Simulation summary

Crystal; Symmetry; System; Method; ΔE per 15-atom cell with respect to the non-spin-polarized state [eV]
Mo3Al; Pm-3n, No. 223; free-standing 0.64 nm diameter [110] nanowire, 15-atom Al4Mo11 repeat unit, competing spin configuration, largest moment 0.05 μB, sum of moments 0.29 μB; DFT-r2SCAN; -0.003